First-principles data

Within r2SCAN with HSE06 band edges, an O vacancy in Ba2SrWO6 in C2/m, #12 (site 8j at 0.04 0.27 0.32, in the growth that favours it most) (remark: further charges may be stable) is found to have a charge-state +2 formation energy (E_F at the VB maximum) of -5.84 eV and a charge-state +1 formation energy (E_F at the VB maximum) of -2.41 eV.
An In substitutional on Cd in Cu2CdGeTeSe3 in Cm, #8 (in the growth that favours it most) was studied in r2SCAN+rVV10 with HSE06 band edges (remark: further charges may be stable), where its charge-state +1 formation energy (E_F at the VB maximum) equals -0.08 eV and its charge-state 0 formation energy (E_F at the VB maximum) equals 0.71 eV.
A random alloy of MgSi0.625Ge0.375P2 in I-42d was studied in HSE06, where its E_c(k ≈ (0.1, 0, 1)) − E_VBM equals 2.33 eV.
A dilute Ni dopant in MoN in P63/mmc, #194 was studied in r2SCAN (remark: it replaces Mo; with a chemical potential of 0.0 eV for the replaced atom), where its ΔH_sol (elemental solute reference) equals 1.02 eV.
BeSnF4 in P21/m, #11 was studied in HSE06, where its computed E_g (monolayer) equals 5.84 eV.
Within r2SCAN, a MnCo3Ga4(001) slab in P4/mmm, #123 (outermost layer a half layer of Mn, subsurface Ga) is found to have an outward relaxation of surface Mn atoms relative to the slab center of -0.06 angstrom.
chalcopyrite CuInSe2 was studied in r2SCAN with HSE06 band edges, where its p-type doping limit above the VBM equals -0.17 eV and its n-type Fermi-level limit below the conduction band edge equals -0.20 eV.
Within HSE06, the (112) surface of BaTe2 in I4/mcm (ending in half a plane of Ba2Te2 over Te, from the bulk band edges) is found to have a VBM depth below vacuum of 3.97 eV.
The (010) surface of Y2(CO3)2(C2O4)·2H2O in Cmcm (ending in half a plane of O over C, from the bulk band edges) was studied in HSE06, where its conduction band minimum below the vacuum level equals 3.85 eV.
Nb2SiTe4 in P-1, #2 was studied in HSE06, where its computed E_g (monolayer) equals 0.85 eV.
a SrFeF5(010) slab in P21/c, #14 (outermost layer a half layer of F, subsurface F, from the bulk band edges) was studied in HSE06, where its conduction band minimum below the vacuum level equals 4.33 eV.
Within r2SCAN+U, a random solid solution of GdxCa1−xTiO3 (x = 0.375) in Pnma, #62 is found to have a mixing energy of -3.6 meV per atom, a mixing enthalpy interaction parameter of -0.077 eV per shared site, a net spin magnetization of 0.45 Bohr magnetons per atom, a mass density of 5.22 g/cm3 and an excess volume relative to Vegard's law of 0.1 %.
Within r2SCAN+rVV10, a La6Sb5Te(10-1) slab in C2/m, #12 (outermost layer La6Sb5Te, subsurface La6Sb5Te) is found to have an outward relaxation of surface La atoms relative to the slab center of -0.12 angstrom, an outward relaxation of surface Sb atoms relative to the slab center of 0.07 angstrom and an outward relaxation of surface Te atoms relative to the slab center of 0.09 angstrom.
Cl on Se's site in antifluorite Na2Se in Fm-3m (in the growth that favours it most) was studied in r2SCAN+rVV10 with HSE06 band edges, where its charge-state +1 formation energy (E_F at the VB maximum) equals -2.02 eV and its charge-state 0 formation energy (E_F at the VB maximum) equals 0.93 eV.
The Li–S complex (Li_Zn–S_O) in wurtzite ZnO in P63mc, #186 was studied in HSE06 (remark: a level of Li_Zn(0) may be missing; Li_Zn probably holds its hole too weakly here), where its association energy (neutral defects, isolated defects minus complex) equals 0.64 eV.
Within HSE06, a Si self-interstitial in Ca4SiN4 in P21/c, #14 (remark: further charges may be stable) is found to have a (−1/+1) thermodynamic transition level above the valence band edge of 1.92 eV, a (−1/+1) thermodynamic transition level below the conduction band edge of 0.54 eV, a (−2/−1) thermodynamic transition level above the valence band edge of 2.46 eV and a (−2/−1) thermodynamic transition level below the conduction band edge of 0.00 eV.